{"compound": "Cu14AlSn", "space_group": "Amm2", "system": "neutral B interstitial, 48-atom cell", "method": "HISS", "electronic DOS in a window of about ±0.4 eV centered on the Fermi energy [states/eV per atom]": 0.207}
{"compound": "V3C2 (vanadium carbide)", "space_group": "P4/mbm", "method": "r2SCAN-L", "electronic DOS in a window of about ±0.4 eV centered on the Fermi energy [states/eV per atom]": 0.520}
{"compound": "MgAu6 intermetallic", "space_group": "P4/mmm", "system": "neutral magnesium vacancy, 28-atom supercell", "method": "MS1", "electronic DOS in a window of about ±0.4 eV centered on the Fermi energy [states/eV per atom]": 0.261}
{"compound": "Y3NiCu2Al3", "space_group": "P31m", "system": "neutral Cu interstitial, 27-atom cell", "method": "v2-sregTM", "electronic DOS in a window of about ±0.4 eV centered on the Fermi energy [states/eV per atom]": 0.626}